| Formula | Symmetry | Functional | Remark | Formation energy referenced to the P-62m phases of Ba2H3NSe6 and Sr2H3NSe6 [meV/atom] |
|---|---|---|---|---|
| BaSrH3NSe6 | P-62c, no. 190 | vdW-DF-cx | doubtful: it includes the strain energy of another functional's geometry | 5.239 |